Experimentally, Fe4N (P-43m) has a = 3.795 Å (cubic). Experimentally, Fe4N (roaldite, γ', Pm-3m) has a density of 7.21 g/cm³. We ran GGA-PBE on Fe4N in P-43m and found that its lattice parameter a is 3.839 angstrom, its density ρ is 6.967 g/cm^3 and its nearest-neighbor distance averaged over all atoms is 1.777 angstrom.